HSE06 hybrid DFT gives BaMnP(100) surface (P4/nmm) (3.8 Å film) a calculated band gap of 0.00 eV.
r²SCAN+rVV10 predicts that a neutral nickel-on-gallium antisite defect (Ni_Ga) (next to 3 Ni and 3 Pd) in La2Pd3NiGa2 (P3m1) (32-atom cell) has a density of states within about 0.4 eV of the Fermi level of 0.548 states/eV per atom.
HSE06 hybrid DFT gives NbW3Mo2(001) surface (Imma) (9.0 Å film) a density of states within about 0.2 eV of the Fermi level of 0.529 states/eV per atom.
r²SCAN+D3(BJ) predicts that Au2CuAgIn4Te8 (Amm2) (remark: doubtful: it includes the strain energy of another functional's geometry) has an energy of mixing from AuCuIn2Te4 and AuAgIn2Te4 in the I-42m structure of 2.438 meV/atom.
HSE12 gives YCuO3(100) surface (Pnma) (9.3 Å film) an electron affinity of 4.91 eV.
vdW-DF-cx predicts that CdInGaSiAs4 (I-4) has an energy of mixing from CdIn2SiAs4 and CdGa2SiAs4 in the I-42m structure of -1.673 meV/atom.
GGA-PBEsol gives Zr2ZnAl(100) surface (I4/mmm) (10.7 Å film) a surface energy of 1.74 J/m².
GGA-PBEsol gives FeCo3(100) surface (I4/mmm) (3.5 Å film) a surface energy of 2.88 J/m².
r2SCAN meta-GGA predicts that V5Mo7 (C2/m) has a lattice constant a of 12.98 Å, a lattice constant b of 3.079 Å, a lattice constant c of 8.741 Å, a density of 8.805 g/cm³, a mean distance to the nearest neighbour of 2.640 Å and a β of the conventional cell of 90.05 °.
DFT-LDA gives a (0001) film of Mg2CuAl (about 13 Å thick (on the ordered crystal's own axes), with Cd for the outermost Mg) (remark: doubtful: the cell isn't fully relaxed) a work function of 3.97 eV.
r2SCAN meta-GGA predicts that Sn substituting for Sb (site 2 of 3) in La2AuSb4 (P-4m2) (12.5% Sn) (remark: doubtful) has a density of states within about 0.4 eV of the Fermi level of 0.431 states/eV per atom.
GGA-PBEsol gives iron on the aluminum site (Fe_Al) in alpha-Al2O3 (R-3c) (1 in 16) (remark: doubtful: two programs disagree under PBEsol) a substitution energy of 5.32 eV.
DD-r²SCANH predicts that a neutral O interstitial in LiYS2 (I41/amd) (32-atom cell) has a calculated widest gap near the Fermi level of 3.630 eV and a calculated gap between filled and empty levels of 3.630 eV.
HSE06 hybrid DFT gives W2Co3Pt4 (C2/m) (remark: doubtful: the cell isn't fully relaxed) a net magnetic moment of 0.67 μB per atom.
r2SCAN meta-GGA predicts that Ti2Au(001) surface (I4/mmm) (11.1 Å film) has a mean distance to the nearest neighbour of 2.817 Å, a distance between the film's outermost nuclei of 9.249 Å and a shortest distance between two atoms of 2.796 Å.
r²SCAN+rVV10 gives the neutral titanium vacancy (Vac_Ti) in Ti2V2W3 (R-3m) (28-atom cell) a density of states within about 0.4 eV of the Fermi level of 1.167 states/eV per atom.
BEEF-vdW gives zirconium on the niobium site (Zr_Nb) (site 1 of 3) in Nb3V2C2N3 (P3m1) (1 in 12) (remark: doubtful: it includes the strain energy of another functional's geometry) a substitution energy of 0.48 eV.
r2SCAN meta-GGA predicts that a neutral Ta vacancy in Li3TaO4 (C2/m) (48-atom cell) has a net spin moment of the cell of 5 μB and a largest spin moment on one atom of 0.991 μB.
Measurements on undoped Mg3V2O8 (Cmce) find an optical gap of 3.85 eV (fundamental absorption boundary, optical absorption). HSE12 gives sulfur on the oxygen site (S_O) (site 1 of 3) in Mg3V2O8 (Cmce) (1 in 16) a calculated widest gap near the Fermi level of 3.845 eV and a calculated gap between filled and empty levels of 3.845 eV.
PBEsol+DMFT gives Zr2NiAsP (P6_3/mmc) a largest lasting moment of a d shell in the paramagnet of 0.006 μB, a largest instantaneous moment of a d shell of 0.968 μB and a mass enhancement of the quasiparticles of 1.024.
HSEsol gives oxygen on the nitrogen site (O_N) (next to 4 Ti and 2 Zr) in ordered Zr0.25Ti0.75N (I4/mmm) (1 in 16) a density of states within about 0.4 eV of the Fermi level of 0.324 states/eV per atom.
HSEsol gives Fe substituting for Ga in Nb2GaC MAX phase (P63/mmc) (25% Fe) a density of states within about 0.4 eV of the Fermi level of 0.328 states/eV per atom, a spin polarisation near the Fermi level of 0.63 %, a net spin moment of the cell of 2.065 μB and a largest spin moment on one atom of 3.028 μB.
r2SCAN meta-GGA gives gold on the aluminum site (Au_Al) in Ti3AlC2 (P6_3/mmc) (1 in 8) a lattice constant a of 3.067 Å, a lattice constant c of 18.68 Å, a mean distance from the doped site to its 12 nearest neighbours of 2.988 Å and a change in volume per atom of 0.098 %.
HSE12s predicts that BaCuGa2(001) surface (Cmcm) (10.6 Å film) (remark: doubtful) has a density of states within about 0.2 eV of the Fermi level of 0.452 states/eV per atom.
MACE-MPA-0 (machine-learned potential) predicts that arsenic on the germanium site (As_Ge) in Ac2GeI2 (R-3m) (1 in 7) (remark: doubtful: it includes the strain energy of another functional's geometry) has a substitution energy of -1.74 eV.
HLE16 gives CsMgTlCl6(11-20) surface (P312) (9.9 Å film) an electron affinity of 6.67 eV.
HSE06 hybrid DFT gives HfGe2BiO8(100) surface (I-4m2) (10.2 Å film) a calculated band gap of 0.00 eV.
HSE06 hybrid DFT predicts that Y2PdGe(010) surface (Amm2) (3.9 Å film) has an electron affinity of 1.89 eV.
SevenNet-0+D3(BJ) (machine-learned potential) gives Ba3HfSn2O9 (P-3m1) a formation energy of -2.76 eV per atom.
r2SCAN meta-GGA predicts that gallium on the aluminum site (Ga_Al) in Ru2IrCuAl4 (P4/mmm) (1 in 16) has a lattice constant a of 4.247 Å, a lattice constant c of 5.880 Å, a mean distance from the doped site to its 14 nearest neighbours of 2.760 Å and a change in volume per atom of 0.116 %.
r²SCAN+D3(BJ) predicts that germanium on the silicon site (Ge_Si) in Ti4Si2CN (P-3m1) (1 in 8) has a substitution energy of 0.01 eV.
DFT-LDA gives AsS2 (P21) a calculated widest gap near the Fermi level of 1.074 eV and a calculated gap between filled and empty levels of 1.074 eV.